Na4SrP2 (sodium strontium phosphide) in R-3m by PBEsol (remark: doubtful) → average ε∞ 8.202, polarization-averaged long-wavelength refractive index 2.864